DFT results

Mg3Ru in I4/mmm, (100) surface, 10.2 Å film by HISS (remark: doubtful: the cell's symmetry or starting geometry may have kept it from a lower structure) => work function 3.62 eV
orthorhombic Fr$_{2}$MgS$_{2}$ in Ibam, orthorhombic by PET-MAD-S 1.6 (machine-learned potential) => shear modulus (Hill average) 7.01 GPa, Young's modulus (Hill average) 19.11 GPa, Poisson's ratio (Hill average) 0.364, longitudinal speed of sound in a polycrystal 2.528 km/s, transverse speed of sound in a polycrystal 1.169 km/s, elastic Debye temperature 120.3 K
WC-type NbN in P-6m2, Co substituting for Nb, 1 in 18 by PBEsol+DMFT => largest lasting moment of a d shell in the paramagnet 0.083 μB, largest instantaneous moment of a d shell 1.574 μB
tetragonal AgCuInGaSe$_{4}$ in I-4, tetragonal, Hg at the In position, 1-in-4 replacement by HSE06 (remark: doubtful: it includes the strain energy of another functional's geometry) => substitution energy 1.81 eV
InAl5As6 in C2, Cd substituting for In, 1 in 4 by SevenNet-0 (machine-learned potential) => substitution energy 0.12 eV
orthorhombic Zn$_{2}$GaNO$_{2}$ in Cmc2$_{1}$, orthorhombic by HISS => calculated smallest direct gap 3.448 eV, hole mass (harmonic mean over directions) 0.714 m_e
monoclinic SrCuMnTe$_{3}$ in P2$_{1}$/m, monoclinic, neutral Mn antisite on the Cu site, periodic cell with 24 atoms by r2SCAN => density of states within about 0.4 eV of the Fermi level 0.371 states/eV per atom, spin polarisation near the Fermi level 91.88 %, net spin moment of the cell 22 μB, largest spin moment on one atom 4.167 μB
tetragonal Ba$_{4}$PtPd$_{2}$ in I-42d, tetragonal, neutral Pt-site vacancy, 28-atom cell, chemical potentials of the pure elements by r2SCAN => formation energy 1.63 eV
cubic YbHg in Pm-3m, cubic by PBEsol (remark: doubtful: the average over energy may be far from the value at the Fermi level itself, and can even change the other way) => density of states within about 0.4 eV of the Fermi level 5.268 states/eV per atom
Mg2Cr2O7 in C2/m, (110) surface, 9.9 Å film by HSEsol => magnetic moment 0.18 μB/atom
hexagonal Zr$_{5}$Sb$_{3}$P in P6$_{3}$/mcm, hexagonal, neutral interstitial N atom, 36-atom cell, chemical potentials of the pure elements by r2SCAN => formation energy 0.45 eV
trigonal TiPtS$_{4}$ in P-3m1, trigonal, Rh at the Pt position, 1-in-6 replacement by HSE06+D3(BJ) (remark: doubtful: it includes the strain energy of another functional's geometry) => substitution energy -0.17 eV